When ScZrN2 (P4/mmm) is calculated with r2SCAN meta-GGA, the magnetic moment is 0.0 μB/atom.
We ran r2SCAN meta-GGA on Mg2CoNiIr2 (Cmcm) and found that its magnetic moment is 0.0 μB/atom.
We ran r2SCAN meta-GGA on Ca2Gd3Si3O13 (P63/m) (remark: the magnetic order is undecided) and found that its magnetic moment is 0.4 μB/atom.
We ran r2SCAN meta-GGA on Zr4Fe6AlSi (P-3m1) and found that its magnetic moment is 0.0 μB/atom.
When BaTi6Ta3C6O6 (C2/m) is calculated with r2SCAN meta-GGA, the magnetic moment is 0.0 μB/atom.
When zinc tin phosphide (C2) is calculated with r2SCAN meta-GGA, the magnetic moment is 0.0 μB/atom.
When RhAuZn (Pmma) is calculated with r2SCAN meta-GGA, the magnetic moment is 0.0 μB/atom.
When Mg3SiO (C2/c) is calculated with r2SCAN+rVV10, the magnetic moment is 0.0 μB/atom.